Within r²SCAN, Y₂InGa₂ intermetallic [#127] is found to have an imaginary part of the dielectric constant due to interband transitions at 0.5 eV of 33, an imaginary part of the dielectric constant due to interband transitions at 0.75 eV of 29, an imaginary part of the dielectric constant due to interband transitions at 1 eV of 36, an imaginary part of the dielectric constant due to interband transitions at 1.25 eV of 28, an imaginary part of the dielectric constant due to interband transitions at 1.5 eV of 21 and an imaginary part of the dielectric constant due to interband transitions at 2 eV of 19.
Within r²SCAN, Sr2MgPt3Sn4 [P-4m2] is found to have an imaginary part of the dielectric constant due to interband transitions at 0.5 eV of 57, an imaginary part of the dielectric constant due to interband transitions at 0.75 eV of 32, an imaginary part of the dielectric constant due to interband transitions at 1 eV of 20, an imaginary part of the dielectric constant due to interband transitions at 1.25 eV of 17, an imaginary part of the dielectric constant due to interband transitions at 1.5 eV of 15 and an imaginary part of the dielectric constant due to interband transitions at 2 eV of 10.
Within r²SCAN, La₃Ni₄Al₄ intermetallic [#217] is found to have an imaginary part of the dielectric constant due to interband transitions at 0.5 eV of 51, an imaginary part of the dielectric constant due to interband transitions at 0.75 eV of 37, an imaginary part of the dielectric constant due to interband transitions at 1 eV of 26, an imaginary part of the dielectric constant due to interband transitions at 1.25 eV of 28, an imaginary part of the dielectric constant due to interband transitions at 1.5 eV of 32 and an imaginary part of the dielectric constant due to interband transitions at 2 eV of 21.
Within r²SCAN, Ba₃Pd₄Al₇ intermetallic [#12] is found to have an imaginary part of the dielectric constant due to interband transitions at 3 eV of 11 and an imaginary part of the dielectric constant due to interband transitions at 5 eV of 4.7.
Within r²SCAN, MnPd₃ intermetallic [#139] is found to have an imaginary part of the dielectric constant due to interband transitions at 0.5 eV of 69, an imaginary part of the dielectric constant due to interband transitions at 0.75 eV of 49, an imaginary part of the dielectric constant due to interband transitions at 1 eV of 39, an imaginary part of the dielectric constant due to interband transitions at 1.25 eV of 32, an imaginary part of the dielectric constant due to interband transitions at 1.5 eV of 22 and an imaginary part of the dielectric constant due to interband transitions at 2 eV of 26.
Within r²SCAN, Ti3GaC [Cmcm] is found to have an imaginary part of the dielectric constant due to interband transitions at 3 eV of 14 and an imaginary part of the dielectric constant due to interband transitions at 5 eV of 11.
FeAl₂B₂ (iron aluminum boride) [#127] was studied in r²SCAN, where its imaginary part of the dielectric constant due to interband transitions at 3 eV equals 18 and its imaginary part of the dielectric constant due to interband transitions at 5 eV equals 10.
CoNiIr intermetallic [#44] was studied in r²SCAN, where its imaginary part of the dielectric constant due to interband transitions at 3 eV equals 18 and its imaginary part of the dielectric constant due to interband transitions at 5 eV equals 5.9.
V₂RhGa intermetallic [#139] was studied in r²SCAN, where its imaginary part of the dielectric constant due to interband transitions at 3 eV equals 20 and its imaginary part of the dielectric constant due to interband transitions at 5 eV equals 11.
Ru₂Zn₂P (ruthenium zinc phosphide) [#127] was studied in r²SCAN, where its imaginary part of the dielectric constant due to interband transitions at 0.5 eV equals 30, its imaginary part of the dielectric constant due to interband transitions at 0.75 eV equals 26, its imaginary part of the dielectric constant due to interband transitions at 1 eV equals 12, its imaginary part of the dielectric constant due to interband transitions at 1.25 eV equals 9.3, its imaginary part of the dielectric constant due to interband transitions at 1.5 eV equals 9.4 and its imaginary part of the dielectric constant due to interband transitions at 2 eV equals 16.
B2 YIr [Pm-3m] was studied in r²SCAN, where its imaginary part of the dielectric constant due to interband transitions at 3 eV equals 7.9 and its imaginary part of the dielectric constant due to interband transitions at 5 eV equals 14.
Within r²SCAN, Ti₆TaAl₅ intermetallic [#65] is found to have an imaginary part of the dielectric constant due to interband transitions at 3 eV of 15 and an imaginary part of the dielectric constant due to interband transitions at 5 eV of 6.6.
BaPtBi2 [Cmmm] was studied in r²SCAN+rVV10, where its imaginary part of the dielectric constant due to interband transitions at 3 eV equals 11 and its imaginary part of the dielectric constant due to interband transitions at 5 eV equals 8.6.
Within r²SCAN, YPtSn₃ intermetallic [#107] is found to have an imaginary part of the dielectric constant due to interband transitions at 3 eV of 19 and an imaginary part of the dielectric constant due to interband transitions at 5 eV of 6.6.
Within r²SCAN, Zr₄AgAu₃ intermetallic [#99] is found to have an imaginary part of the dielectric constant due to interband transitions at 3 eV of 14 and an imaginary part of the dielectric constant due to interband transitions at 5 eV of 9.1.
Within r²SCAN, Mg₂NiCuGa₄ intermetallic [#38] is found to have an imaginary part of the dielectric constant due to interband transitions at 3 eV of 21 and an imaginary part of the dielectric constant due to interband transitions at 5 eV of 6.2.
MnPt2Cu [I4/mmm] was studied in r²SCAN, where its imaginary part of the dielectric constant due to interband transitions at 3 eV equals 19 and its imaginary part of the dielectric constant due to interband transitions at 5 eV equals 5.9.
Ca₃Pd₄In₄ intermetallic [#71] was studied in r²SCAN, where its imaginary part of the dielectric constant due to interband transitions at 3 eV equals 9.4 and its imaginary part of the dielectric constant due to interband transitions at 5 eV equals 3.6.
Sr₂PtAg intermetallic [#123] was studied in r²SCAN, where its imaginary part of the dielectric constant due to interband transitions at 0.5 eV equals 7.0, its imaginary part of the dielectric constant due to interband transitions at 0.75 eV equals 2.5, its imaginary part of the dielectric constant due to interband transitions at 1 eV equals 3.1, its imaginary part of the dielectric constant due to interband transitions at 1.25 eV equals 5.4, its imaginary part of the dielectric constant due to interband transitions at 1.5 eV equals 13 and its imaginary part of the dielectric constant due to interband transitions at 2 eV equals 17.
Within r²SCAN, Cu₃Si (copper silicide) [#59] is found to have an imaginary part of the dielectric constant due to interband transitions at 3 eV of 18 and an imaginary part of the dielectric constant due to interband transitions at 5 eV of 7.3.
Within r²SCAN, Ag₂SnSe₂ (silver tin selenide) [#166] is found to have an imaginary part of the dielectric constant due to interband transitions at 0.5 eV of 15, an imaginary part of the dielectric constant due to interband transitions at 0.75 eV of 7.6, an imaginary part of the dielectric constant due to interband transitions at 1 eV of 9.5, an imaginary part of the dielectric constant due to interband transitions at 1.25 eV of 13, an imaginary part of the dielectric constant due to interband transitions at 1.5 eV of 11 and an imaginary part of the dielectric constant due to interband transitions at 2 eV of 14.
Within r²SCAN, Ba3Ag2In4 [C2/m] is found to have an imaginary part of the dielectric constant due to interband transitions at 3 eV of 11 and an imaginary part of the dielectric constant due to interband transitions at 5 eV of 3.7.
Sc4Co [I41/amd] was studied in r²SCAN, where its imaginary part of the dielectric constant due to interband transitions at 0.5 eV equals 58, its imaginary part of the dielectric constant due to interband transitions at 0.75 eV equals 36, its imaginary part of the dielectric constant due to interband transitions at 1 eV equals 28, its imaginary part of the dielectric constant due to interband transitions at 1.25 eV equals 27, its imaginary part of the dielectric constant due to interband transitions at 1.5 eV equals 21 and its imaginary part of the dielectric constant due to interband transitions at 2 eV equals 18.
Ti3CrRh2 [P4/mmm] was studied in r²SCAN, where its imaginary part of the dielectric constant due to interband transitions at 0.5 eV equals 58, its imaginary part of the dielectric constant due to interband transitions at 0.75 eV equals 48, its imaginary part of the dielectric constant due to interband transitions at 1 eV equals 41, its imaginary part of the dielectric constant due to interband transitions at 1.25 eV equals 35, its imaginary part of the dielectric constant due to interband transitions at 1.5 eV equals 31 and its imaginary part of the dielectric constant due to interband transitions at 2 eV equals 20.